| Compound | Symmetry | Case | Theory | Remark | Energy difference ΔE with respect to the Pmm2 ordered configuration [meV atom⁻¹] |
|---|---|---|---|---|---|
| PbSnTe₂ | Pmmm | - | PET-OMat-S (machine-learned potential) | - | 0.427 |
| Zn₃HgSe₄ | Fmm2 | Aem2 ordering | hybrid DFT (HSE06) | - | -2.676 |
| Mg₂HgZnSeTe₃ | Pm | - | DFT (PBEsol) | - | -21.98 |
| Al₂In₂NPAs₂ | Amm2 | - | hybrid DFT (HSE06) | doubtful: it includes the strain energy of another functional's geometry | -21.33 |